Simulation summary

Compound	Symmetry	System	Theory	Remark	Result
amorphous InGaZnO4 cooled from the melt at 270 K/ps	-	In atom (bonded to 5 O; 3.38 Å from the defect) at interstitial H (charge +1; as a hydroxyl; nearest metals Ga at 2.4 Å, Zn at 2.5 Å, Ga at 3.2 Å, Ga at 3.3 Å and In at 3.4 Å)	HSE06 on r2SCAN geometries	such values missed their lab check, which had only other elements; a learned potential made the glass	¹¹⁵In C_Q -104 MHz
gaseous P(SiMe3)Cl2	-	name: dichloro(trimethylsilyl)phosphine	binary-encounter-Bethe (BEB) theory on Hartree-Fock orbitals with an ωB97M-V threshold	not checked against measurements	total electron ionization cross section at 70 eV 21.1 Å²; total electron ionization cross section at 100 eV 20.2 Å²; total electron ionization cross section at 200 eV 15.6 Å²; total electron ionization cross section at 500 eV 8.90 Å²; total electron ionization cross section at 1000 eV 5.33 Å²
HfO4Zr	#4	Zr-site Re (Re_{Zr}), ordered phase of the alloy	r2SCAN	-	distance between Re and its nearest neighbor O in the -1 charge state 2.04 Å; off-centre displacement of the Re atom at charge -1 0.43 Å; distance between Re and its nearest neighbor O in the -2 charge state 2.08 Å; off-centre displacement of the Re atom at charge -2 0.57 Å; distance between Re and its nearest neighbor O in the -3 charge state 2.08 Å; off-centre displacement of the Re atom at charge -3 0.71 Å
layered-perovskite (Ruddlesden–Popper) Sr5Ti4O13 with 2 Ti→Al substitutions and 1 O vacancy per 2 formula units	-	lowest-energy arrangement among those sampled, no residual stress, space group C2, a ≤ b on the ideal Ruddlesden-Popper lattice	PBEsol	the same calculation in PBEsol on the r2SCAN+rVV10 structure missed its lab check	high-frequency dielectric constant along a 5.23; ε∞ (E ∥ b) 5.23; high-frequency dielectric constant along c 5.10
non-crystalline In–Ga–Zn oxide with [In]:[Ga]:[Zn] = 10:1:1	-	O atom (bonded to 3 In and 1 Ga at 1.85 to 2.31 Å), undefected host, quenched structure no. 5	r2SCAN with semicore states	such values missed their lab check; a learned potential made the glass	¹⁷O quadrupolar coupling constant C_Q -2.84 MHz
Ge–Ge bond cleavage by water in the Ge cluster model Ge(OH)2F-GeH3 in the aqueous phase	-	associative reaction in pure water with 3 more waters included explicitly	LC-ωPBE-D3(BJ)/SMD//B3LYP-D4	this method missed its lab check; the change with temperature is unreliable; ωB97M-V's barriers for Ge and SiGe are far above those from measured etch rates	log10 of the per-bond transition state theory rate in s⁻¹ at 80 °C in pure H2O -14.4; log10 of the per-bond transition state theory rate in s⁻¹ at 160 °C in pure H2O -11.0
reaction IrCp(CO)2* + O* → Ir(cyclo[CCHCHCHCH])(CO)2* + OH* on Ir(211) precovered with 7.7 O per nm²	-	cell cross-section 1.82 nm^2	harmonic transition-state theory on rev-vdW-DF2	this method missed its lab check on clean surfaces' barriers; an adsorbed state may be short-lived; may be too fast, as any rise to the separated fragments isn't counted	log10 of the forward reaction rate per site in s⁻¹ at unit coverages and 200 °C 1.9; log10 of the forward reaction rate per site in s⁻¹ at unit coverages and 300 °C 3.8; log10 of the forward reaction rate per site in s⁻¹ at unit coverages and 400 °C 5.3
adsorbed Ni monomer on clean α-Al2O3(0001)	-	-	HSE06+D3(BJ)//r2SCAN+rVV10	the same calculation in r2SCAN+rVV10 missed its lab check on metal adatoms; functionals disagree on its spin	atomic adsorption energy with respect to the isolated atom (negative means binding) -1.736 eV
near-interface Ga dangling bond backed by three N, SiO2 on the polar faces of Al0.25Ga0.75N	-	0.6 Å into the Al0.25Ga0.75N from interface 1, the metal face, (0001), of Al0.25Ga0.75N against SiO2, total charge 0, reaction: among the atoms of Ga-H + H′2, a step that breaks Ga-H and H-H and forms Ga-O and H-H	HISS	one path at one site in one model; the H2 is bound to the site; the products have a lower arrangement; not checked against measurements	product-state energy referenced to the isolated neutral passivated defect and gaseous H2 0.23 eV
cubic Al	#225	S solute substituting for Al at the 60° dislocation with Burgers vector 1/2⟨110⟩, 1/2⟨110⟩(111) slip system, dislocation line along ⟨110⟩, one defect every 8.5 Å along the dislocation	PBEsol	-	nearest-neighbor distance of S in the bulk 2.41 Å; Löwdin atomic charge on S (bulk) -0.09 e
amorphous In-Ga-Zn oxide (In:Ga:Zn = 1:2:1)	-	O atom (bonded to 2 Ga at 1.81 to 1.86 Å), defect-free, quenched sample 8	LAK on r2SCAN geometries	such values missed their lab check; a learned potential made the glass	¹⁷O quadrupolar coupling constant C_Q 4.49 MHz
elementary step HCOOH* → COOH* + H* on I-covered Mo(321) with 5.4 preadsorbed I atoms per nm²	-	cell cross-section 1.11 nm^2	rev-vdW-DF2	not checked against measurements; the layer rearranges into a higher form than its reference, and a lower one may exist	surface reaction energy ΔE, each adsorbate in its own cell -0.60 eV